a-InGaZnO (In:Ga:Zn = 3:1:1), In atom (bonded to 5 O; 3.99 Å from the defect) at an O vacancy holding one H (charge -1; as H on metal; the missing O was bonded to 4 In; nearest metals In at 2.2 Å, In at 2.3 Å, In at 2.5 Å, In at 2.6 Å and Ga at 3.5 Å) by r2SCAN (remark: not checked against measurements; a learned potential made the glass; it may ionize in a larger cell; metals trap two of the electrons, and in HSE06 such forms are almost never as stable as charge +1; without the cell's charged background, about 0.2 eV higher per unit of positive charge; with the core hole its sign may differ) → In 1s BE shift (initial state only) vs. mean In BE of the defect-free film 0.08 eV, defect-induced initial-state shift in the In 1s binding energy of the same atom 0.04 eV
amorphous In-Ga-Zn oxide (In:Ga:Zn = 2:3:1), In atom (bonded to 6 O; 3.92 Å from the defect) at an O vacancy holding two H (charge 0; as two H on metals; the missing O was bonded to 1 In and 2 Ga; nearest metals In at 1.9 Å, Ga at 2.0 Å, Ga at 2.5 Å, Ga at 3.2 Å and Ga at 3.6 Å) by r2SCAN (remark: not checked against measurements; a learned potential made the glass; includes a lasting rearrangement of the glass; with the core hole its sign may differ) → In 1s BE shift (initial state only) vs. mean In BE of the defect-free film 0.12 eV, defect-induced initial-state shift in the In 1s binding energy of the same atom 0.10 eV
a-InGaZnO₄ (cooling rate 3 K/ps), In atom (bonded to 5 O; to 6 O without the defect; 2.17 Å from the defect) at an O vacancy with one H 2.3 Å away (charge -1; as H on metal; the missing O was bonded to 2 In and 1 Ga; the metals nearest to the vacant site are Ga at 1.4 Å, In at 1.8 Å, In at 2.2 Å, Ga at 3.3 Å and Zn at 3.5 Å) by r2SCAN (remark: not checked against measurements; a learned potential made the glass; metals trap two of the electrons, and in HSE06 such forms are almost never as stable as charge +1; without the cell's charged background, about 0.2 eV higher per unit of positive charge; with the core hole its sign may differ) → In 1s BE shift (initial state only) vs. mean In BE of the defect-free film 0.34 eV, defect-induced initial-state shift in the In 1s binding energy of the same atom 0.36 eV
a-InGaZnO (In:Ga:Zn = 3:2:1), In atom (bonded to 6 O; 2.80 Å from the defect) at interstitial H (charge +1; as a hydroxyl; nearest metals Ga at 2.5 Å, In at 2.6 Å, In at 2.7 Å, In at 2.8 Å and In at 2.8 Å) by r2SCAN (remark: not checked against measurements; a learned potential made the glass; without the cell's charged background, about 0.2 eV higher per unit of positive charge; with the core hole its sign may differ) → In 1s BE shift (initial state only) vs. mean In BE of the defect-free film -0.07 eV, defect-induced initial-state shift in the In 1s binding energy of the same atom 0.25 eV
amorphous In-Ga-O with In:Ga = 2:1, In atom (bonded to 5 O; 3.21 Å from the defect) at interstitial H (charge -1; as a hydroxyl; nearest metals Ga at 2.4 Å, In at 2.7 Å, In at 2.8 Å, Ga at 2.8 Å and In at 3.0 Å) by r2SCAN (remark: not checked against measurements; a learned potential made the glass; it may ionize in a larger cell; metals trap two of the electrons, and in HSE06 such forms are almost never as stable as charge +1; without the cell's charged background, about 0.2 eV higher per unit of positive charge; with the core hole its sign may differ) → In 1s BE shift (initial state only) vs. mean In BE of the defect-free film 0.04 eV, defect-induced initial-state shift in the In 1s binding energy of the same atom 0.00 eV
amorphous In-Zn-O with In:Zn = 5:1, In atom (with a share of the trapped electrons; neighbours O at 2.13, 2.18, 2.29 and 2.38 Å; nearest metal In at 2.83 Å; 3.25 Å from the defect) at interstitial H (charge -1; as a hydroxyl; nearest metals In at 2.4 Å, Zn at 2.5 Å, In at 2.7 Å, In at 2.9 Å and In at 2.9 Å) by r2SCAN (remark: not checked against measurements; a learned potential made the glass; it may ionize in a larger cell; metals trap two of the electrons, and in HSE06 such forms are almost never as stable as charge +1; without the cell's charged background, about 0.2 eV higher per unit of positive charge; with the core hole its sign may differ) → In 1s BE shift (initial state only) vs. mean In BE of the defect-free film 0.47 eV, defect-induced initial-state shift in the In 1s binding energy of the same atom 0.22 eV
amorphous In-Ga oxide (In:Ga = 1:1), In atom (bonded to 5 O; 3.81 Å from the defect) at interstitial H (charge -1; as a hydroxyl; nearest metals In at 2.4 Å, Ga at 2.4 Å, Ga at 2.5 Å, Ga at 2.8 Å and Ga at 3.1 Å) by r2SCAN (remark: not checked against measurements; a learned potential made the glass; it may ionize in a larger cell; metals trap two of the electrons, and in HSE06 such forms are almost never as stable as charge +1; without the cell's charged background, about 0.2 eV higher per unit of positive charge; with the core hole its sign may differ) → In 1s BE shift (initial state only) vs. mean In BE of the defect-free film 0.10 eV, defect-induced initial-state shift in the In 1s binding energy of the same atom 0.21 eV
amorphous In-Ga-O with In:Ga = 3:1, In atom (bonded to 6 O; 3.18 Å from the defect) at an O vacancy holding two H (charge +2; as one H on metal and a hydroxyl; the missing O was bonded to 3 In and 1 Ga; nearest metals Ga at 2.0 Å, In at 2.1 Å, In at 2.2 Å, In at 2.4 Å and In at 3.6 Å) by r2SCAN (remark: not checked against measurements; a learned potential made the glass; without the cell's charged background, about 0.2 eV higher per unit of positive charge; with the core hole its sign may differ) → In 1s BE shift (initial state only) vs. mean In BE of the defect-free film -0.15 eV, defect-induced initial-state shift in the In 1s binding energy of the same atom 0.20 eV
amorphous In-Ga oxide (In:Ga = 1:2), In atom (with a share of the trapped electrons; neighbours O at 2.08, 2.23, 2.41 and 2.51 Å; nearest metal Ga at 2.69 Å; 1.58 Å from the defect) at an O vacancy holding one H (charge -1; as H on metal; the missing O was bonded to 1 In and 2 Ga; nearest metals Ga at 1.5 Å, In at 1.6 Å, Ga at 2.3 Å, Ga at 3.3 Å and In at 3.4 Å) by r2SCAN (remark: not checked against measurements; a learned potential made the glass; metals trap two of the electrons, and in HSE06 such forms are almost never as stable as charge +1; without the cell's charged background, about 0.2 eV higher per unit of positive charge; with the core hole its sign may differ) → In 1s BE shift (initial state only) vs. mean In BE of the defect-free film 0.21 eV, defect-induced initial-state shift in the In 1s binding energy of the same atom 0.02 eV
amorphous In-Zn-O with In:Zn = 2:1, In atom (bonded to 5 O; 3.91 Å from the defect) at two interstitial H from a split H2 (charge 0; as one H on metal and a hydroxyl; the metals nearest to either H are Zn at 1.7 Å, In at 2.1 Å, In at 2.6 Å, In at 2.8 Å and In at 2.9 Å) by r2SCAN (remark: not checked against measurements; a learned potential made the glass; with the core hole its sign may differ) → In 1s BE shift (initial state only) vs. mean In BE of the defect-free film 0.43 eV, defect-induced initial-state shift in the In 1s binding energy of the same atom 0.12 eV
amorphous In-Zn-O with In:Zn = 1:2, In atom (bonded to 6 O; 3.47 Å from the defect) at an O vacancy (charge +2; the missing O was bonded to 3 In and 1 Zn; nearest metals In at 2.2 Å, Zn at 2.2 Å, In at 2.5 Å, In at 2.5 Å and Zn at 3.2 Å) by r2SCAN (remark: not checked against measurements; a learned potential made the glass; includes a lasting rearrangement of the glass; without the cell's charged background, about 0.2 eV higher per unit of positive charge; with the core hole its sign may differ) → In 1s BE shift (initial state only) vs. mean In BE of the defect-free film -0.06 eV, defect-induced initial-state shift in the In 1s binding energy of the same atom 0.08 eV
amorphous In-Ga-O with In:Ga = 1:5, In atom (bonded to 6 O; 3.32 Å from the defect) at an O vacancy with one H 2.8 Å away (charge -1; as H on metal; the missing O was bonded to 3 Ga; the metals nearest to the vacant site are Ga at 1.5 Å, Ga at 1.7 Å, Ga at 2.2 Å, Ga at 3.2 Å and Ga at 3.3 Å) by r2SCAN (remark: not checked against measurements; a learned potential made the glass; metals trap two of the electrons, and in HSE06 such forms are almost never as stable as charge +1; without the cell's charged background, about 0.2 eV higher per unit of positive charge; with the core hole its sign may differ) → In 1s BE shift (initial state only) vs. mean In BE of the defect-free film -0.21 eV, defect-induced initial-state shift in the In 1s binding energy of the same atom -0.09 eV
amorphous In-Zn-O with In:Zn = 1:1, In atom (bonded to 5 O; 2.58 Å from the defect) at interstitial H (charge +1; as a hydroxyl; nearest metals In at 2.6 Å, In at 2.7 Å, In at 2.7 Å, In at 2.8 Å and In at 2.9 Å) by r2SCAN (remark: not checked against measurements; a learned potential made the glass; without the cell's charged background, about 0.2 eV higher per unit of positive charge; with the core hole its sign may differ) → In 1s BE shift (initial state only) vs. mean In BE of the defect-free film 0.12 eV, defect-induced initial-state shift in the In 1s binding energy of the same atom 0.27 eV
In₂O₃ (amorphous), In atom (bonded to 6 O; 3.56 Å from the defect) at an O vacancy (charge +2; the missing O was bonded to 3 In; nearest metals In at 2.0 Å, In at 2.1 Å, In at 2.2 Å, In at 3.4 Å and In at 3.6 Å) by r2SCAN (remark: not checked against measurements; a learned potential made the glass; without the cell's charged background, about 0.2 eV higher per unit of positive charge; with the core hole its sign may differ) → In 1s BE shift (initial state only) vs. mean In BE of the defect-free film -0.31 eV, defect-induced initial-state shift in the In 1s binding energy of the same atom -0.12 eV